DFT results

Crystal & System & Theory & Remark & Result \\
\hline
Ni on the Si site at the (101) twin boundary in MnP-type NiSi & 0.99 solute atoms per nm² & r²SCAN + Landauer transport & this method missed its lab check on pure metals' clean boundaries; a lower structure may exist; may not be converged & solute contribution to the specific grain boundary resistance 0.67 fΩ m²; resistance–area product (RA) 2.35 fΩ m²; mean electron reflection probability 59.4 %; conductance per area from the Landauer formula 0.2530 ×10¹⁵ S/m² \\
sulfur interstitial impurity at the Σ75 asymmetric boundary in bcc molybdenum ((3 -4 0)/(2 -11 10), 52.2° misorientation) & site ranked 2 of 93 from the most stable by a learned potential, 0.67 solute atoms per nm² & r²SCAN + Landauer transport & this method missed its lab check on pure metals' clean boundaries & solute contribution to the specific grain boundary resistance 0.025 fΩ m²; resistance–area product (RA) 0.970 fΩ m²; mean electron reflectivity seen from the (3 -4 0) grain 53.7 %; mean electron reflectivity seen from the (2 -11 10) grain 53.0 %; conductance per area from the Landauer formula 0.5497 ×10¹⁵ S/m² \\
Ti solute at the Ir Σ5(210)[001] STGB (fcc) & substituting for Ir, 6.05 solute atoms per nm² & PBEsol + SOC + Landauer transport & the same calculation in r2SCAN missed its lab check on pure metals' clean boundaries; may not be converged & solute contribution to the specific grain boundary resistance 0.688 fΩ m²; resistance–area product (RA) 1.18 fΩ m²; mean electron reflection probability 69.8 %; conductance per area from the Landauer formula 0.5899 ×10¹⁵ S/m² \\
Σ5 (210)[001] symmetric tilt CSL boundary of an L1_2 Al$_3$Sc bicrystal with carbon in interstitial boundary sites & 2.68 solute atoms per nm² & r²SCAN + Landauer transport & this method missed its lab check on pure metals' clean boundaries & solute contribution to the specific grain boundary resistance 0.9 fΩ m²; resistance–area product (RA) 2.44 fΩ m²; mean electron reflection probability 58.4 %; conductance per area from the Landauer formula 0.2396 ×10¹⁵ S/m² \\
Co-decorated Σ11 (113)[1-10] STGB of FCC Cu & substituting for Cu, 4.72 solute atoms per nm² & LDA + Landauer transport & the same calculation in r2SCAN missed its lab check on pure metals' clean boundaries; the solute hardly binds there; the solute's site lies off the boundary plane; the functionals differ widely on the added resistance; what a magnetic solute adds depends strongly on the functional; may not be converged & solute contribution to the specific grain boundary resistance 0.282 fΩ m²; resistance–area product (RA) 0.346 fΩ m²; mean electron reflection probability 28.2 %; conductance per area from the Landauer formula 0.8163 ×10¹⁵ S/m² \\
Σ3 (112) symmetric tilt grain boundary about the [1-10] axis in CsCl-type NiAl, with an interstitial N & 1.24 solute atoms per nm² & LAK + Landauer transport & the same calculation in r2SCAN missed its lab check on pure metals' clean boundaries & solute contribution to the specific grain boundary resistance 0.186 fΩ m²; resistance–area product (RA) 0.491 fΩ m²; mean electron reflection probability 33.9 %; conductance per area from the Landauer formula 0.6910 ×10¹⁵ S/m² \\
Mn-on-Ru substitutional defect at a CsCl-type RuAl Σ5 (310)[001] symmetric tilt CSL boundary & 3.55 solute atoms per nm² & r²SCAN + Landauer transport & this method missed its lab check on pure metals' clean boundaries; what a magnetic solute adds depends strongly on the functional; may not be converged & solute contribution to the specific grain boundary resistance -0.060 fΩ m²; resistance–area product (RA) 2.33 fΩ m²; mean electron reflection probability 75.3 %; conductance per area from the Landauer formula 0.3230 ×10¹⁵ S/m² \\
MoSi$_2$ (C11b structure) with Si replaced by Sn at the (112)[1-10] STGB & 1.22 solute atoms per nm² & LAK + Landauer transport & the same calculation in r2SCAN missed its lab check on pure metals' clean boundaries; may not be converged; sensitive to the cell, as the crystal has few channels & solute contribution to the specific grain boundary resistance -3.4 fΩ m²; resistance–area product (RA) 12.9 fΩ m²; mean electron reflection probability 60.1 %; conductance per area from the Landauer formula 0.04643 ×10¹⁵ S/m² \\
N in fcc Rh (at the Σ5 (001) twist GB) & interstitial, 2.77 solute atoms per nm² & LAK + Landauer transport & the same calculation in r2SCAN missed its lab check on pure metals' clean boundaries; may not be converged & solute contribution to the specific grain boundary resistance 0.069 fΩ m²; resistance–area product (RA) 0.444 fΩ m²; mean electron reflection probability 51.6 %; conductance per area from the Landauer formula 1.161 ×10¹⁵ S/m² \\
Cu at the (21-31) twin boundary in hcp Ru & substituting for Ru, 3.21 solute atoms per nm² & LAK + Landauer transport & the same calculation in r2SCAN missed its lab check on pure metals' clean boundaries; may not be converged & solute contribution to the specific grain boundary resistance 0.069 fΩ m²; resistance–area product (RA) 0.847 fΩ m²; mean electron reflection probability 56.2 %; conductance per area from the Landauer formula 0.6638 ×10¹⁵ S/m² \\
Ta substituting for Si at the Σ11 (113)[1-10] symmetric tilt grain boundary in fluorite CoSi$_2$ & 1.07 solute atoms per nm² & PBEsol + Landauer transport & the same calculation in r2SCAN missed its lab check on pure metals' clean boundaries; may not be converged & solute contribution to the specific grain boundary resistance 0.47 fΩ m²; resistance–area product (RA) 2.34 fΩ m²; mean electron reflection probability 65.5 %; conductance per area from the Landauer formula 0.2796 ×10¹⁵ S/m² \\
Ni substituting for Cu at the (101)[010] symmetric tilt grain boundary in θ-CuAl$_2$ & 1.08 solute atoms per nm² & LAK + Landauer transport & the same calculation in r2SCAN missed its lab check on pure metals' clean boundaries; a lower structure of the clean boundary exists; may not be converged & solute contribution to the specific grain boundary resistance 0.023 fΩ m²; resistance–area product (RA) 0.700 fΩ m²; mean electron reflection probability 40.1 %; conductance per area from the Landauer formula 0.5731 ×10¹⁵ S/m² \\
S on Ti sites of the (131) twin boundary in the C54 polymorph of TiSi$_2$ & 1.37 solute atoms per nm², with a the shortest axis and c the longest & PBEsol + Landauer transport & the same calculation in r2SCAN missed its lab check on pure metals' clean boundaries; may not be converged & solute contribution to the specific grain boundary resistance -0.040 fΩ m²; resistance–area product (RA) 1.88 fΩ m²; mean electron reflection probability 54.0 %; conductance per area from the Landauer formula 0.2868 ×10¹⁵ S/m² \\
interstitial C in a bcc W Σ27 (1 -4 1)/(-11 -4 5) asymmetric GB with 35.4° misorientation & site ranked 3 of 77 from the most stable by a learned potential, 0.78 solute atoms per nm² & r²SCAN + Landauer transport & this method missed its lab check on pure metals' clean boundaries; the solute changed the boundary's structure & solute contribution to the specific grain boundary resistance 0.074 fΩ m²; resistance–area product (RA) 1.53 fΩ m²; mean electron reflectivity seen from the (1 -4 1) grain 57.2 %; mean electron reflectivity seen from the (-11 -4 5) grain 56.1 %; conductance per area from the Landauer formula 0.3712 ×10¹⁵ S/m² \\